YFeInGaN4 (P21) by r²SCAN -> net magnetic moment 0.00 μB/atom
molybdenum sesquioxide (Mo₂O₃) (R3̄c, rhombohedral) by spin-polarised G0W0 from HSE06 -> margin from the conduction edge up to the lowest empty d level by G0W0 from HSE06 0.00 eV
Al₂O₆ScY (Pmn2₁, orthorhombic) by r²SCAN -> net magnetic moment 0.00 μB/atom
Co₂In₂Pd (I4/mmm, tetragonal), double counting: fixed, bands: r2scan, kelvin: 600 by r2SCAN+DMFT at 600 K with a fixed double counting, paramagnetic -> paramagnet's gap by DMFT 0.0 eV, paramagnet's largest lasting local moment along one axis by DMFT 0.89 μB, largest instantaneous local moment along one axis by DMFT 1.59 μB
MnO₄Sn (101̄) surface (P2₁/c, monoclinic) by r2SCAN+U -> surface energy 1.41 J/m2
B₂CS₂Si (R3m, rhombohedral) by derived from diffusion Monte Carlo on cohesion (with LDA's fixed nodes) and from the RPA on formation and cohesion (on r2SCAN's orbitals) -> shortfall of the RPA's cohesive energy 0.33 eV per atom
AuCrSnTe₅ (Pm, monoclinic) by r2SCAN+rVV10 -> density 7.21 g/cm³, energy above competing phases 19 meV/atom, cohesive energy 3.18 eV/atom, states at Fermi level 0.16 per eV per atom
Ti2Ge2O5 (Pnma) by r2SCAN+U -> density 4.26 g/cm³, energy above competing phases 102 meV/atom